surface reaction CH₃NHCCH₂_ads → CH₂CNHCH₂_ads + H_ads on single-crystal Rh(111) / optB88-vdW//rev-vdW-DF2 (remark: the same calculation in rev-vdW-DF2 missed its lab check) / activation energy (E_a) relative to the adsorbed reactant state: 0.79 eV
the reaction AlH(Me-amd)* → Al(Me-amd)* + H* on Ru(0001), Me-amd: N,N'-dimethylacetamidinate / rev-vdW-DF2 (remark: this method missed its lab check) / activation energy (E_a) relative to the adsorbed reactant state: 0.10 eV
reaction Rh(Me-amd)(CO)2* → Rh(CO)2* + Me-amd* on Al/Rh-terminated RhAl(110), Me-amd: N,N'-dimethylacetamidinate / r²SCAN+rVV10//rev-vdW-DF2 (remark: the same calculation in rev-vdW-DF2 missed its lab check) / activation energy (E_a) relative to the adsorbed reactant state: 0.09 eV / TS energy vs. gas-phase reactant: -3.32 eV
reaction Al(acac)(CH3)2* → Al(CH3)2* + acac* on Al-terminated RuAl(100), acac: acetylacetonate / rev-vdW-DF2 (remark: this method missed its lab check; DFT didn't follow the whole path) / activation energy (E_a) relative to the adsorbed reactant state: 2.09 eV / TS energy vs. gas-phase reactant: -0.56 eV
reaction Al(N(CH3)2)2(Me-amd)* → Al(N(CH3)2)(Me-amd)* + N(CH3)2* on Al-terminated θ-CuAl2(001), Me-amd: N,N'-dimethylacetamidinate / rev-vdW-DF2 (remark: this method missed its lab check) / activation energy (E_a) relative to the adsorbed reactant state: 1.08 eV / TS energy vs. gas-phase reactant: -1.49 eV
the reaction HF* → F* + H* on Mo(111) / RPBE//rev-vdW-DF2 / activation energy (E_a) relative to the adsorbed reactant state: 0.14 eV / TS energy vs. gas-phase reactant: -0.11 eV
the reaction CH3CHCH3* → CH3CCH3* + H* on Si-terminated tetragonal WSi2(112) / RPBE//rev-vdW-DF2 (remark: the barrier may be too low, as DFT didn't follow the whole path) / activation energy (E_a) relative to the adsorbed reactant state: 1.88 eV
surface reaction BHF_ads → BF_ads + H_ads on single-crystal Pt(111) / rev-vdW-DF2 (remark: this method missed its lab check; the saddle is mainly another motion than the bond's breaking) / activation energy (E_a) relative to the adsorbed reactant state: 0.05 eV